Simulation summary

An O atom (bonded to 1 Ga and 2 Zn; 3.78 Å from the defect) at interstitial H (charge -1; as a hydroxyl; nearest metals Ga at 2.4 Å, Zn at 2.4 Å, Zn at 2.5 Å, Ga at 3.0 Å and Ga at 3.4 Å) in amorphous Ga-Zn oxide (Ga:Zn = 2:1) was studied in r²SCAN (remark: such values missed their lab check; a learned potential made the glass; metals trap two of the electrons; includes a lasting rearrangement of the glass), where its quadrupole coupling C_Q of ¹⁷O equals 4.48 MHz and its field-gradient asymmetry η equals 0.61.